## Sb2AsS2 [C2/m], (100) in-plane biaxial strain of +4.5%, no out-of-plane cell relaxation
rVV10 results
calculated min. direct gap: 0.396 eV

## C12H16CdN2S8 [C2/m], -0.8% biaxial strain parallel to (010)
rVV10 results
strain energy per atom: 0.153 meV per atom
average in-plane stress (tensile positive): -0.228 GPa

## Ba2FePbO6 [Fm-3m], at p = 12 GPa
TM results
remark: not the ground state
calculated band gap: 0.00 eV

## C13H10N4S5 [C2]
RS-DDH results
calculated min. direct gap: 1.740 eV

## SiSe2 [Pa-3]
LDA results
density of states N(E) averaged over approximately E_F ± 0.4 eV: 0.412 states/eV per atom
E − E(P21/c): 305.9 meV per atom

## VCdBr4 [C2/m], parallel spins
DSH results
magnetization M: 0.50 Bohr magnetons per atom

## Cs2Ba2AsSb [P4mm]
r2SCAN results
shear modulus (VRH average): 5.20 GPa
VRH Young's modulus: 13.86 GPa
C11: 25.15 GPa
C12: 4.05 GPa
C13: 10.62 GPa

## V4Mo3Rh [P4/mmm]
PET-OMat-S (machine-learned potential) results
frequency of the lowest Γ-point optical mode (negative values denote imaginary frequencies): 63.97 cm⁻¹

## KNa2P [R3m]
PET-MAD-S 1.6 (machine-learned potential) results
K_0: 16 GPa

## MgZnHg2Te4 [I-42m], +3% biaxial strain parallel to (001)
WC results
calculated min. direct gap: 0.409 eV

## RbLiH2Br2Cl2 [C2], uniaxial strain ε = -1.2% along [010]
PBEsol results
calculated min. direct gap: 4.637 eV

## RbK4AgAs2 [R-3m]
LAK results
remark: doubtful
directionally averaged hole effective mass (harmonic mean): 1.120 m0

## Ti6Al3C2N [P6322], -0.75% biaxial strain parallel to (0001)
PET-OMat-S (machine-learned potential) results
strain energy per atom: 1.562 meV per atom
average in-plane stress (tensile positive): -2.477 GPa

## Lu4SiGeS2 [Cmmm]
PBEsol results
atomic volume: 20.7 Å^3/atom

## PtNiF2 [R-3m], +2.4% biaxial strain in the (0001) plane
r²SCAN+rVV10 results
density of states N(E) averaged over approximately E_F ± 0.2 eV: 0.634 states/eV per atom
average Fermi velocity: 3.006 10⁵ m/s
spin polarisation of the electronic states near the Fermi level: 2.39 %
maximum site-projected spin moment: 1.708 μB
strain energy per atom: 10.69 meV per atom
average in-plane stress (tensile positive): 5.111 GPa

## ZrSSe, two-dimensional crystal
r²SCAN+rVV10 results
remark: doubtful
electron affinity: 5.65 eV

## Ni12AlSb3 [P4/mmm], at the lattice parameters of Ni12AlAs3
r2SCAN results
average nearest-neighbour interatomic distance: 2.475 Å
mean distance d_avg of the 12 nearest atoms from the Sb site: 2.523 Å

## Pt3CuAl2 [P3m1]
LDA results
calculated band gap: 0.00 eV

## Ba2CoOsO6 [P4/mmm], 33% unlike-species pairs, P4/mmm ordering
WC results
density of states N(E) averaged over approximately E_F ± 0.4 eV: 0.600 states/eV per atom
spin polarisation of the electronic states near the Fermi level: -34.84 %
maximum site-projected spin moment: 2.243 μB

## Gd3S2F4 [I4/mmm], +3% [001] uniaxial strain, lateral dimensions fixed
HSE06 results
calculated band gap: 0.00 eV

## Ti6C3S2 [C2/m], +2% biaxial strain parallel to (100)
r2SCAN results
density of states N(E) averaged over approximately E_F ± 0.4 eV: 0.506 states/eV per atom
strain energy per atom: 9.203 meV per atom
average in-plane stress (tensile positive): 5.466 GPa

## trigonal GST-147
HSE06 results
calculated min. direct gap: 0.553 eV

## Sc2S2Te [P-3m1]
SOGGA results
directionally averaged hole effective mass (harmonic mean): 0.286 m0

## Zr6C2O [P42/mnm], on the lattice of Ti6C2O
PBEsol results
calculated band gap: 0.00 eV

## C7H7IN2O [P-1]
LDA results
conduction-band effective mass: 2.97 m0

## H4Hg2N2BrCl [Pmm2]
HSE06+BSE results
binding energy E_b of the lowest-energy direct exciton: 0.471 eV
refractive index at 589 nm including excitonic effects: 2.109

## Sn2BiSbSe5 [Cmc21]
SCAN results
remark: doubtful: it includes the strain energy of another functional's geometry
ΔE_f: -0.24 eV per atom

## YbLa2O4I [P4/mmm], +1% biaxial strain in the (001) plane
PET-OMat-S (machine-learned potential) results
strain energy per atom: 2.231 meV per atom
average in-plane stress (tensile positive): 1.796 GPa

## gallium(III) sulfide (Ga2S3) [R-3m], at p = 3 GPa
r²SCAN+D3(BJ) results
volume strain ε_V: -5.807 %

## WMo2 [P-1], at p = 10 GPa
PBEsol results
density of states N(E) averaged over approximately E_F ± 0.2 eV: 0.565 states/eV per atom

## YTiPt6 [P4/mmm], +2.25% shear deformation between [110] and [001]
HSE06 results
density of states N(E) averaged over approximately E_F ± 0.2 eV: 0.336 states/eV per atom
strain energy per atom: 2.903 meV per atom
shear stress τ: 2.597 GPa

## ilmenite-type zinc metagermanate [R-3]
PBEsol results
conduction-band effective mass: 0.23 m0